Crystal	Symmetry	Method	Result
A15 BiNb3	-	r2SCAN	average DOS within approximately ±0.4 eV of the Fermi level 0.570 states/eV per atom; GH 71.53 GPa; Young's modulus (Voigt–Reuss–Hill average) 188.0 GPa; stiffness matrix element C11 305.5 GPa; stiffness matrix element C12 100.5 GPa; stiffness matrix element C44 56.04 GPa
BiZn2BaP	F222	HSEsol	average DOS within approximately ±0.4 eV of the Fermi level 0.213 states/eV per atom; E_mix (ref. BaZn2Bi2 and BaZn2P2, both I4/mmm) 85.58 meV per atom
ZnCo3Ge2	P6/mmm	HSE06	calculated Eg 0.00 eV
Sn2HfSiO8	Cmm2	r2SCAN	incompressibility 236 GPa